crystal & symmetry & system & method & remark & result & experimental value \\
\hline
V$_3$Ru$_3$Ga$_2$ intermetallic & R3m & (11-20) facet, t$_{film}$ = 10.5 Å & vdW-DF3-opt2 & - & WF 4.82 eV & - \\
TaCo$_3$ intermetallic & P6$_3$/mmc & (0001) facet, t$_{film}$ = 8.2 Å & HSE03 & doubtful: it includes the strain energy of another functional's geometry & specific surface energy 0.98 J/m² & - \\
ZrCo2Zn & P4/mmm & Cd substituting for Zn, 1 in 8 & r2SCAN & - & energy of substitution 0.86 eV & - \\
CaAg2GeSi & I4mm & (100) surface, 4.3 Å film & HSE03 & - & WF 3.67 eV & - \\
rhombohedral BiBaO$_3$ & R-3 & Se-on-Bi substitution (site 2 of 2), 1-in-6 replacement & PBEsol & - & N(E) within ~0.4 eV of E$_F$ 0.123 states/eV per atom & - \\
TlNO$_2$(10-10) & P3$_1$21 & t$_{film}$ = 11.1 Å & LDA & - & theoretical E$_g$^dir 1.588 eV & - \\
AuSn$_3$Sb (gold tin antimonide) & P1 & neutral interstitial O atom, 30-atom simulation cell & r2SCAN & - & N(E) within ~0.4 eV of E$_F$ 0.406 states/eV per atom & - \\
TaNi$_5$ intermetallic & P2/m & - & r2SCAN & - & incompressibility 234 GPa & - \\
Ba2Cu2S3O & Fmmm & - & HSE06 & - & mean atomic volume 22.2 Å³ per atom & - \\
VCu$_5$Al$_2$ intermetallic & Pmmm & - & HSE03 & - & N(E) within ~0.4 eV of E$_F$ 0.180 states/eV per atom; largest atomic spin magnetic moment 2.333 Bohr magnetons & - \\
ScRh$_2$Si$_2$ (scandium rhodium silicide) & I4/mmm & (100) facet, t$_{film}$ = 7.9 Å & LDA & - & specific surface energy 2.44 J/m² & - \\
double perovskite Cs2NaFeCl6 & Fm-3m & neutral Cl vacancy, 30-atom cell & r2SCAN & - & total magnetic moment per cell 14 Bohr magnetons; largest atomic spin magnetic moment 4.017 Bohr magnetons & - \\
Cs$_4$RhO$_4$ (cesium rhodium oxide) & I4/m & - & PBEsol & not the ground state; doubtful: the gap is so narrow that the bands may be inverted & average electron effective mass 2.75 mₑ & - \\
Sb$_6$SSe$_3$Te$_5$ & P1 & neutral Te interstitial, 30-atom simulation cell & r2SCAN+D3(BJ) & - & maximum host-atom displacement 1.639 Å & - \\
SnGe$_2$C$_2$Si$_7$ & Cm & - & PBEsol & - & mean atomic volume 17.4 Å³ per atom & - \\
Ru$_2$Rh$_3$CoAl$_6$ intermetallic & I4/mmm & neutral Ru antisite on the Al site (next to 2 Co, 4 Rh and 2 Ru), 24-atom simulation cell & HSE06 & - & N(E) within ~0.4 eV of E$_F$ 0.237 states/eV per atom; spin polarization ratio near the Fermi energy 3.53 %; largest atomic spin magnetic moment 1.753 Bohr magnetons & - \\
Zr$_4$Te$_3$Se & Pm & - & PBEsol & - & mean atomic volume 22.8 Å³ per atom & - \\
HfZrNi$_4$Cu$_6$ intermetallic & Immm & - & r2SCAN & - & density 9.418 g/cm³; ⟨d$_{NN}$⟩ 2.445 Å; a 4.722 Å; b-axis lattice constant 8.089 Å; unit cell dimension c 8.177 Å; mean bond length at the Zr site for 6-fold coordination 2.736 Å & - \\
InGa6P7 & R3m & neutral In-on-P antisite (site 4 of 7), 42-atom cell, from the pure elements & MACE-MPA-0+D3(BJ) (machine-learned potential) & - & E$_{form}$ 2.39 eV & - \\
In$_2$S$_3$ (indium sulfide) & Imm2 & (100) facet, t$_{film}$ = 11.8 Å & HISS & - & theoretical E$_g$^dir 3.334 eV & bulk In2S3 (β, I41/amd): smallest direct gap = 2.0 eV (300 K, optical) \\
La$_2$Rh$_4$Ga$_3$Al intermetallic & P-4m2 & neutral Rh antisite on the Ga site (5-fold site), relative to the pure elements, supercell of 30 atoms & PBEsol & - & E$_{form}$ 1.54 eV & - \\
LiH2SeI & Pmma & neutral Li interstitial, 40-atom cell & r2SCAN+D3(BJ) & - & theoretical largest energy gap near the Fermi level 2.518 eV; theoretical gap between the highest occupied and lowest unoccupied levels 0.749 eV & - \\
Y$_4$SnTe$_4$ (yttrium tin telluride) & C2/m & - & PBEsol & - & enthalpy of formation -1.30 eV per atom & - \\
SnGe$_4$ (tin germanide) & I4$_1$/a & - & PBEsol+D3(BJ) & - & theoretical E$_g$ 0.00 eV & - \\